Calculations on Bi2(SeO4)(TeO3)2 (C2/c) with an optimally tuned hybrid (PBE-based, with a spin-orbit correction) yield an excess of the minimum direct energy gap over Eg as predicted by the optimally tuned hybrid of 0.12 eV. With an optimally tuned hybrid (PBE-based, with a spin-orbit correction), we obtain for beta-PbO (Pbcm) an excess of the minimum direct energy gap over Eg as predicted by the optimally tuned hybrid of 0.30 eV. Calculations on ordered Mg0.25Hg0.25Zn0.5S (#121) with an optimally tuned hybrid (PBE-based, with a spin-orbit correction) yield an excess of the minimum direct energy gap over Eg as predicted by the optimally tuned hybrid of 0.00 eV. With an optimally tuned hybrid (PBE-based, with a spin-orbit correction), we obtain for PbZrO4 (#88) an excess of the minimum direct energy gap over Eg as predicted by the optimally tuned hybrid of 0.00 eV. With an optimally tuned hybrid (PBE-based, with a spin-orbit correction), we obtain for SbAsSe3 (#62) an excess of the minimum direct energy gap over Eg as predicted by the optimally tuned hybrid of 0.05 eV. Calculations on ditantalum pentoxide (#5) with an optimally tuned hybrid (PBE-based, with a spin-orbit correction) yield an excess of the minimum direct energy gap over Eg as predicted by the optimally tuned hybrid of 0.51 eV.